Computed values

Within ωB97M-V/SMD//B3LYP-D4 with no outer waters, [Pt(NO3)(OH)(H2O)2] dissolved in water (square planar, singlet, ligand bound by 1 O; ligand, in any protonation state: nitrate) is found to have a Wiberg bond index (WBI) for Pt–O(ligand) of 0.39, a Wiberg bond order of the Pt–hydroxide bond of 0.56, a minimum platinum–water Wiberg bond index of 0.28 and a maximum Pt–OH₂ Wiberg bond index of 0.34.